Computed values

compound	symmetry	system	theory	result
SrCa2Al intermetallic	#123	(110) slab, 10.7 Å thin film	DFT (PBEsol)	surface energy σ 0.5 J/m2
MgSeO3 (magnesium selenite)	#62	(100) slab, 5.9 Å thin film	TASK	computed bandgap energy 4.7 eV
barium titanium tin oxide (Ba3TiSn2O9)	#164	Pb(Sn) center, substituted fraction x = 1/4	MACE-MPA-0+D3(BJ) (machine-learned potential)	substitution energy 2.7 eV
Cs2IrFCl5	I4mm	(100) surface, 10.7 Å film	r2SCAN+D3(BJ)	max. atomic spin moment ms 0.572 μ_B